Computed values

Task: estimate the PET-OMAD-S (machine-learned potential) result for TaWAl<sub>4</sub> (Cmmm).
Answer: lowest zone-center optical phonon frequency (negative if imaginary) -123.8 cm^-1

Q: What does DFT (PBEsol) give for Cd2HgS3 (I-4m2) (+2% biaxial strain in the (001) plane, other dimensions held)?
A: The lowest zone-center optical phonon frequency (negative if imaginary) is 35.72 cm^-1.

Task: estimate the DFT-LDA result for TiSiC<sub>2</sub> (P6<sub>3</sub>mc).
Answer: lowest zone-center optical phonon frequency (negative if imaginary) 105.9 cm^-1

Q: What does PET-OMAD-S (machine-learned potential) give for tetragonal perovskite BaTiO<sub>3</sub> (-0.75% (001) biaxial strain)?
A: The lowest zone-center optical phonon frequency (negative if imaginary) is 33.50 cm^-1.

Q: What does PET-OMat-S (machine-learned potential) give for SbNbO<sub>4</sub> (Cmmm) (pressure: 8 GPa)?
A: The lowest zone-center optical phonon frequency (negative if imaginary) is -162.5 cm^-1.

Task: estimate the MACE-MPA-0 (machine-learned potential) result for HfGeO4 (P-4m2).
Answer: lowest zone-center optical phonon frequency (negative if imaginary) 37.39 cm^-1

Q: What does DFT (PBEsol) give for chalcopyrite MgSiN2 (I-42d)?
A: The lowest zone-center optical phonon frequency (negative if imaginary) is 289.9 cm^-1 and the average electronic part of the relative permittivity is 4.522.

Task: estimate the DFT (PBEsol) result for MgZnO2 (Pmn21) (+1% biaxial strain in the (001) plane).
Answer: lowest zone-center optical phonon frequency (negative if imaginary) 73.51 cm^-1, average electronic part of the relative permittivity 3.696 and polarization-averaged long-wavelength refractive index 1.923

Task: estimate the PET-OMat-S (machine-learned potential) result for BaAl<sub>2</sub>HfO<sub>6</sub> (P4/mmm).
Answer: lowest zone-center optical phonon frequency (negative if imaginary) -225.6 cm^-1

Q: What does PET-OMat-S (machine-learned potential) give for Ni<sub>2</sub>Cu<sub>3</sub>Al<sub>2</sub> (R3m)?
A: The lowest zone-center optical phonon frequency (negative if imaginary) is 58.93 cm^-1.

Q: What does PET-MAD-S 1.6 (machine-learned potential) give for alpha-BiB<sub>3</sub>O<sub>6</sub> ((100) biaxial strain, ε<sub>∥</sub> = +2.25%, ε<sub>⊥</sub> = 0) (remark: doubtful: it relaxed to a cell whose proportions differ from the given one's by over 8%)?
A: The lowest zone-center optical phonon frequency (negative if imaginary) is 122.1 cm^-1.

Task: estimate the revTPSS result for Ba2ZrPbO6 (Fm-3m).
Answer: lowest zone-center optical phonon frequency (negative if imaginary) -71.14 cm^-1

Q: What does r2SCAN meta-GGA give for R-phase BiFeO<sub>3</sub> (pressure: 5 GPa)?
A: The lowest zone-center optical phonon frequency (negative if imaginary) is 90.47 cm^-1.

Q: What does DFT-LDA give for BaSnO<sub>2</sub> (P4mm)?
A: The lowest zone-center optical phonon frequency (negative if imaginary) is 132.8 cm^-1.

Q: What does rigid-ion Morse (force field) give for anatase-type SnO<sub>2</sub>?
A: The lowest zone-center optical phonon frequency (negative if imaginary) is 173.4 cm^-1.

Task: estimate the GFN1-xTB (tight binding) result for BN (Fmm2) (-3% uniaxial strain along [001]).
Answer: lowest zone-center optical phonon frequency (negative if imaginary) 621.0 cm^-1

Task: estimate the DFT (PBE) result for AuInTe<sub>2</sub> (R-3m).
Answer: lowest zone-center optical phonon frequency (negative if imaginary) 42.93 cm^-1

Task: estimate the DFT-LDA result for ordered Ge<sub>0.125</sub>Si<sub>0.875</sub> (Pmm2) (pressure: 1 GPa).
Answer: lowest zone-center optical phonon frequency (negative if imaginary) 107.3 cm^-1

Task: estimate the PET-OMat-S (machine-learned potential) result for Sn<sub>7</sub>C (P-43m).
Answer: lowest zone-center optical phonon frequency (negative if imaginary) 40.72 cm^-1

Task: estimate the PET-OMat-S (machine-learned potential) result for cubic BAs (under +3.38% shear between [001] and [110]).
Answer: lowest zone-center optical phonon frequency (negative if imaginary) 672.8 cm^-1

Task: estimate the SevenNet-l3i5 (machine-learned potential) result for RbYMn<sub>2</sub>O<sub>6</sub> (P-6m2).
Answer: lowest zone-center optical phonon frequency (negative if imaginary) -279.9 cm^-1

Task: estimate the DFT (PBEsol) result for BaSrPCl (P4/mmm).
Answer: lowest zone-center optical phonon frequency (negative if imaginary) 32.04 cm^-1

Task: estimate the DFT (PBEsol) result for RuB<sub>2</sub> (Pmmn) (uniaxial strain ε = -1% along [001]).
Answer: lowest zone-center optical phonon frequency (negative if imaginary) 139.5 cm^-1

Q: What does PET-MAD-S 1.6 (machine-learned potential) give for CsTlClF<sub>2</sub> (Imm2)?
A: The lowest zone-center optical phonon frequency (negative if imaginary) is -53.38 cm^-1.

Task: estimate the DFT (PBE) result for ZnTiO<sub>3</sub> (Pna2<sub>1</sub>).
Answer: lowest zone-center optical phonon frequency (negative if imaginary) 60.58 cm^-1

Q: What does SevenNet-l3i5+D3(BJ) (machine-learned potential) give for In<sub>2</sub>NP (Pmc2<sub>1</sub>) (uniaxial strain ε = -1% along [100])?
A: The lowest zone-center optical phonon frequency (negative if imaginary) is 58.51 cm^-1.

Task: estimate the SevenNet-l3i5 (machine-learned potential) result for ordered GaP<sub>0.5</sub>As<sub>0.25</sub>Sb<sub>0.25</sub> (Pmm2).
Answer: lowest zone-center optical phonon frequency (negative if imaginary) 60.34 cm^-1

Task: estimate the PET-MAD-S 1.6 (machine-learned potential) result for KYF<sub>4</sub> (R-3m).
Answer: lowest zone-center optical phonon frequency (negative if imaginary) 92.19 cm^-1

Q: What does SevenNet-0 (machine-learned potential) give for MnFePtNi9 (P4mm)?
A: The lowest zone-center optical phonon frequency (negative if imaginary) is 80.02 cm^-1.

Task: estimate the PET-MAD-S 1.6 (machine-learned potential) result for Zr<sub>4</sub>Hf<sub>3</sub>N<sub>7</sub> (C2/m).
Answer: lowest zone-center optical phonon frequency (negative if imaginary) 95.06 cm^-1

Q: What does PET-MAD-S 1.6+D3(BJ) (machine-learned potential) give for ordered In<sub>0.75</sub>Ga<sub>0.25</sub>Se (P3m1)?
A: The lowest zone-center optical phonon frequency (negative if imaginary) is 18.21 cm^-1.

Task: estimate the MACE-MPA-0 (machine-learned potential) result for CuHgO<sub>2</sub> (P3m1).
Answer: lowest zone-center optical phonon frequency (negative if imaginary) 12.31 cm^-1